Simulation summary

* gaseous Zn(OH)(acac), name: (acetylacetonato)(hydroxo)zinc: binary-encounter-Bethe (BEB) theory on Hartree-Fock orbitals with an ωB97M-V threshold (remark: not checked against measurements) total ionization cross section at an incident electron energy of 10 eV 0.147 Å², total ionization cross section at an incident electron energy of 12 eV 0.490 Å², total ionization cross section at an incident electron energy of 15 eV 1.52 Å², total ionization cross section at an incident electron energy of 20 eV 4.53 Å², total ionization cross section at an incident electron energy of 30 eV 9.80 Å², total ionization cross section at an incident electron energy of 50 eV 15.0 Å²
* gaseous AsH(NHMe)2, name: bis(methylamino)arsine: binary-encounter-Bethe (BEB) theory on Hartree-Fock orbitals with an ωB97M-V threshold (remark: not checked against measurements) total ionization cross section at an incident electron energy of 10 eV 0.257 Å², total ionization cross section at an incident electron energy of 12 eV 0.980 Å², total ionization cross section at an incident electron energy of 15 eV 2.35 Å², total ionization cross section at an incident electron energy of 20 eV 5.35 Å², total ionization cross section at an incident electron energy of 30 eV 9.87 Å², total ionization cross section at an incident electron energy of 50 eV 13.6 Å²
* gaseous PbI3, name: lead triiodide: binary-encounter-Bethe (BEB) theory on Hartree-Fock orbitals with an ωB97M-V threshold (remark: not checked against measurements; too low, as an outer core shell is left out) total ionization cross section at an incident electron energy of 10 eV 0.223 Å², total ionization cross section at an incident electron energy of 12 eV 2.15 Å², total ionization cross section at an incident electron energy of 15 eV 6.28 Å², total ionization cross section at an incident electron energy of 20 eV 11.4 Å², total ionization cross section at an incident electron energy of 30 eV 16.8 Å², total ionization cross section at an incident electron energy of 50 eV 19.5 Å²
* gaseous BMe(OH2), name: aqua(methyl)boron: binary-encounter-Bethe (BEB) theory on Hartree-Fock orbitals with an ωB97M-V threshold (remark: not checked against measurements) total ionization cross section at an incident electron energy of 10 eV 0.114 Å², total ionization cross section at an incident electron energy of 12 eV 0.470 Å², total ionization cross section at an incident electron energy of 15 eV 1.06 Å², total ionization cross section at an incident electron energy of 20 eV 2.55 Å², total ionization cross section at an incident electron energy of 30 eV 4.91 Å², total ionization cross section at an incident electron energy of 50 eV 6.89 Å²
* gaseous Se(CF3)Cl, name: chloro(trifluoromethyl)selenium: binary-encounter-Bethe (BEB) theory on Hartree-Fock orbitals with an ωB97M-V threshold (remark: not checked against measurements) total ionization cross section at an incident electron energy of 10 eV 0.0241 Å², total ionization cross section at an incident electron energy of 12 eV 0.377 Å², total ionization cross section at an incident electron energy of 15 eV 1.11 Å², total ionization cross section at an incident electron energy of 20 eV 2.89 Å², total ionization cross section at an incident electron energy of 30 eV 6.04 Å², total ionization cross section at an incident electron energy of 50 eV 9.16 Å²
* gaseous AlMe3(py), name: trimethyl(pyridine)aluminium: binary-encounter-Bethe (BEB) theory on Hartree-Fock orbitals with an ωB97M-V threshold (remark: not checked against measurements) total ionization cross section at an incident electron energy of 10 eV 0.329 Å², total ionization cross section at an incident electron energy of 12 eV 1.28 Å², total ionization cross section at an incident electron energy of 15 eV 3.80 Å², total ionization cross section at an incident electron energy of 20 eV 9.02 Å², total ionization cross section at an incident electron energy of 30 eV 16.6 Å², total ionization cross section at an incident electron energy of 50 eV 22.8 Å²
* gaseous InH2(OiPr), name: dihydrido(isopropoxo)indium: binary-encounter-Bethe (BEB) theory on Hartree-Fock orbitals with an ωB97M-V threshold (remark: not checked against measurements) total ionization cross section at an incident electron energy of 10 eV 0.153 Å², total ionization cross section at an incident electron energy of 12 eV 0.685 Å², total ionization cross section at an incident electron energy of 15 eV 2.04 Å², total ionization cross section at an incident electron energy of 20 eV 5.20 Å², total ionization cross section at an incident electron energy of 30 eV 9.71 Å², total ionization cross section at an incident electron energy of 50 eV 13.7 Å²
* gaseous Sn(SH)2, name: bis(sulfanyl)tin: binary-encounter-Bethe (BEB) theory on Hartree-Fock orbitals with an ωB97M-V threshold (remark: not checked against measurements) total ionization cross section at an incident electron energy of 10 eV 0.259 Å², total ionization cross section at an incident electron energy of 12 eV 1.41 Å², total ionization cross section at an incident electron energy of 15 eV 3.50 Å², total ionization cross section at an incident electron energy of 20 eV 6.71 Å², total ionization cross section at an incident electron energy of 30 eV 10.3 Å², total ionization cross section at an incident electron energy of 50 eV 12.4 Å²
* gaseous Ir(SiH3)(CO), name: carbonyl(silyl)iridium: binary-encounter-Bethe (BEB) theory on Hartree-Fock orbitals with an ωB97M-V threshold (remark: not checked against measurements; Hartree-Fock's electronic state may differ from DFT's) total ionization cross section at an incident electron energy of 10 eV 0.342 Å², total ionization cross section at an incident electron energy of 12 eV 1.14 Å², total ionization cross section at an incident electron energy of 15 eV 2.96 Å², total ionization cross section at an incident electron energy of 20 eV 5.86 Å², total ionization cross section at an incident electron energy of 30 eV 10.0 Å², total ionization cross section at an incident electron energy of 50 eV 13.0 Å²
* gaseous GeMeI2, name: diiodo(methyl)germanium: binary-encounter-Bethe (BEB) theory on Hartree-Fock orbitals with an ωB97M-V threshold (remark: not checked against measurements) total ionization cross section at an incident electron energy of 10 eV 0.338 Å², total ionization cross section at an incident electron energy of 12 eV 1.87 Å², total ionization cross section at an incident electron energy of 15 eV 4.91 Å², total ionization cross section at an incident electron energy of 20 eV 9.09 Å², total ionization cross section at an incident electron energy of 30 eV 13.9 Å², total ionization cross section at an incident electron energy of 50 eV 16.7 Å²
* gaseous Ru(EtCp)Me(CO)2, name: dicarbonyl(ethylcyclopentadienyl)(methyl)ruthenium: binary-encounter-Bethe (BEB) theory on Hartree-Fock orbitals with an ωB97M-V threshold (remark: not checked against measurements; Hartree-Fock's electronic state may differ from DFT's) total ionization cross section at an incident electron energy of 10 eV 0.482 Å², total ionization cross section at an incident electron energy of 12 eV 1.47 Å², total ionization cross section at an incident electron energy of 15 eV 3.63 Å², total ionization cross section at an incident electron energy of 20 eV 8.97 Å², total ionization cross section at an incident electron energy of 30 eV 17.9 Å², total ionization cross section at an incident electron energy of 50 eV 25.9 Å²
* gaseous MoOCl(OtBu), name: (tert-butoxo)chlorooxomolybdenum: binary-encounter-Bethe (BEB) theory on Hartree-Fock orbitals with an ωB97M-V threshold (remark: not checked against measurements; Hartree-Fock's electronic state may differ from DFT's) total ionization cross section at an incident electron energy of 10 eV 0.107 Å², total ionization cross section at an incident electron energy of 12 eV 0.284 Å², total ionization cross section at an incident electron energy of 15 eV 1.55 Å², total ionization cross section at an incident electron energy of 20 eV 5.61 Å², total ionization cross section at an incident electron energy of 30 eV 12.0 Å², total ionization cross section at an incident electron energy of 50 eV 17.7 Å²
* gaseous V(O)H, name: hydridooxovanadium: binary-encounter-Bethe (BEB) theory on Hartree-Fock orbitals with an ωB97M-V threshold (remark: not checked against measurements; Hartree-Fock's electronic state may differ from DFT's) total ionization cross section at an incident electron energy of 10 eV 0.143 Å², total ionization cross section at an incident electron energy of 12 eV 0.450 Å², total ionization cross section at an incident electron energy of 15 eV 1.22 Å², total ionization cross section at an incident electron energy of 20 eV 2.52 Å², total ionization cross section at an incident electron energy of 30 eV 4.09 Å², total ionization cross section at an incident electron energy of 50 eV 5.30 Å²
* gaseous WCl5(AsH3), name: (arsine)pentachlorotungsten: binary-encounter-Bethe (BEB) theory on Hartree-Fock orbitals with an ωB97M-V threshold (remark: not checked against measurements; its ionization threshold is unsure; Hartree-Fock's electronic state may differ from DFT's) total ionization cross section at an incident electron energy of 10 eV 0.120 Å², total ionization cross section at an incident electron energy of 12 eV 0.383 Å², total ionization cross section at an incident electron energy of 15 eV 2.64 Å², total ionization cross section at an incident electron energy of 20 eV 8.51 Å², total ionization cross section at an incident electron energy of 30 eV 16.4 Å², total ionization cross section at an incident electron energy of 50 eV 22.6 Å²
* gaseous GaMe2(OAc), name: (acetato)dimethylgallium: binary-encounter-Bethe (BEB) theory on Hartree-Fock orbitals with an ωB97M-V threshold (remark: not checked against measurements) total ionization cross section at an incident electron energy of 10 eV 0.00719 Å², total ionization cross section at an incident electron energy of 12 eV 0.267 Å², total ionization cross section at an incident electron energy of 15 eV 1.12 Å², total ionization cross section at an incident electron energy of 20 eV 4.23 Å², total ionization cross section at an incident electron energy of 30 eV 9.16 Å², total ionization cross section at an incident electron energy of 50 eV 13.7 Å²
* gaseous RuMeF, name: fluoro(methyl)ruthenium: binary-encounter-Bethe (BEB) theory on Hartree-Fock orbitals with an ωB97M-V threshold (remark: not checked against measurements; Hartree-Fock's electronic state may differ from DFT's) total ionization cross section at an incident electron energy of 10 eV 0.0635 Å², total ionization cross section at an incident electron energy of 12 eV 0.285 Å², total ionization cross section at an incident electron energy of 15 eV 0.886 Å², total ionization cross section at an incident electron energy of 20 eV 2.67 Å², total ionization cross section at an incident electron energy of 30 eV 5.34 Å², total ionization cross section at an incident electron energy of 50 eV 7.67 Å²
* gaseous SnHI, name: hydridoiodotin: binary-encounter-Bethe (BEB) theory on Hartree-Fock orbitals with an ωB97M-V threshold (remark: not checked against measurements) total ionization cross section at an incident electron energy of 10 eV 0.351 Å², total ionization cross section at an incident electron energy of 12 eV 1.73 Å², total ionization cross section at an incident electron energy of 15 eV 3.95 Å², total ionization cross section at an incident electron energy of 20 eV 6.67 Å², total ionization cross section at an incident electron energy of 30 eV 9.46 Å², total ionization cross section at an incident electron energy of 50 eV 10.6 Å²
* gaseous ZrCp2Cl2, name: dichlorobis(cyclopentadienyl)zirconium: binary-encounter-Bethe (BEB) theory on Hartree-Fock orbitals with an ωB97M-V threshold (remark: not checked against measurements; Hartree-Fock's electronic state may differ from DFT's) total ionization cross section at an incident electron energy of 10 eV 0.358 Å², total ionization cross section at an incident electron energy of 12 eV 1.62 Å², total ionization cross section at an incident electron energy of 15 eV 4.97 Å², total ionization cross section at an incident electron energy of 20 eV 11.6 Å², total ionization cross section at an incident electron energy of 30 eV 21.1 Å², total ionization cross section at an incident electron energy of 50 eV 29.0 Å²
* gaseous SiH2Br, name: bromosilyl radical: binary-encounter-Bethe (BEB) theory on Hartree-Fock orbitals with an ωB97M-V threshold (remark: not checked against measurements) total ionization cross section at an incident electron energy of 10 eV 0.202 Å², total ionization cross section at an incident electron energy of 12 eV 0.572 Å², total ionization cross section at an incident electron energy of 15 eV 1.81 Å², total ionization cross section at an incident electron energy of 20 eV 3.95 Å², total ionization cross section at an incident electron energy of 30 eV 6.53 Å², total ionization cross section at an incident electron energy of 50 eV 8.12 Å²
* gaseous La(SH)3, name: tris(sulfanyl)lanthanum: binary-encounter-Bethe (BEB) theory on Hartree-Fock orbitals with an ωB97M-V threshold (remark: not checked against measurements; Hartree-Fock's electronic state may differ from DFT's) total ionization cross section at an incident electron energy of 10 eV 0.0940 Å², total ionization cross section at an incident electron energy of 12 eV 1.77 Å², total ionization cross section at an incident electron energy of 15 eV 4.72 Å², total ionization cross section at an incident electron energy of 20 eV 9.10 Å², total ionization cross section at an incident electron energy of 30 eV 13.9 Å², total ionization cross section at an incident electron energy of 50 eV 17.2 Å²
* gaseous Sb(CF3), name: (trifluoromethyl)antimony: binary-encounter-Bethe (BEB) theory on Hartree-Fock orbitals with an ωB97M-V threshold (remark: not checked against measurements) total ionization cross section at an incident electron energy of 10 eV 0.285 Å², total ionization cross section at an incident electron energy of 12 eV 0.869 Å², total ionization cross section at an incident electron energy of 15 eV 1.78 Å², total ionization cross section at an incident electron energy of 20 eV 3.06 Å², total ionization cross section at an incident electron energy of 30 eV 5.41 Å², total ionization cross section at an incident electron energy of 50 eV 7.54 Å²
* gaseous BH2(NHtBu), name: (tert-butylamino)borane: binary-encounter-Bethe (BEB) theory on Hartree-Fock orbitals with an ωB97M-V threshold (remark: not checked against measurements) total ionization cross section at an incident electron energy of 10 eV 0.0152 Å², total ionization cross section at an incident electron energy of 12 eV 0.259 Å², total ionization cross section at an incident electron energy of 15 eV 1.29 Å², total ionization cross section at an incident electron energy of 20 eV 4.52 Å², total ionization cross section at an incident electron energy of 30 eV 9.60 Å², total ionization cross section at an incident electron energy of 50 eV 13.9 Å²
* gaseous Sn(NH2)2, name: diamidotin: binary-encounter-Bethe (BEB) theory on Hartree-Fock orbitals with an ωB97M-V threshold (remark: not checked against measurements) total ionization cross section at an incident electron energy of 10 eV 0.258 Å², total ionization cross section at an incident electron energy of 12 eV 1.09 Å², total ionization cross section at an incident electron energy of 15 eV 2.40 Å², total ionization cross section at an incident electron energy of 20 eV 4.45 Å², total ionization cross section at an incident electron energy of 30 eV 7.16 Å², total ionization cross section at an incident electron energy of 50 eV 9.14 Å²
* gaseous InMeF(dmp), name: (3-dimethylaminopropyl)fluoro(methyl)indium: binary-encounter-Bethe (BEB) theory on Hartree-Fock orbitals with an ωB97M-V threshold (remark: not checked against measurements) total ionization cross section at an incident electron energy of 10 eV 0.215 Å², total ionization cross section at an incident electron energy of 12 eV 0.698 Å², total ionization cross section at an incident electron energy of 15 eV 2.11 Å², total ionization cross section at an incident electron energy of 20 eV 6.48 Å², total ionization cross section at an incident electron energy of 30 eV 13.5 Å², total ionization cross section at an incident electron energy of 50 eV 20.1 Å²